At the r²SCAN with HSE06 band edges level, the Si(i) defect in cubic ordered Ga0.75Al0.25P (P-43m) (chemically ordered alloy, growth conditions giving the lowest formation energy, Δμ(Si) = 0 eV with respect to elemental Si) (remark: a lower state may be missing; an unsure finite-size correction; not checked against measurements) shows a defect formation energy at the valence band maximum (q = +3) of 1.95 eV. At the r²SCAN+rVV10 with HSE06 band edges level, the S(Te) defect in zinc-blende CdTe (F-43m) (at the chemical-potential limit giving the lowest formation energy, Δμ(S) = -1.57 eV, Δμ(Te) = -1.03 eV (elemental references)) (remark: the defect may not keep this charge in a larger cell; not checked against measurements) shows a defect formation energy at the valence band maximum (q = -1) of 2.66 eV.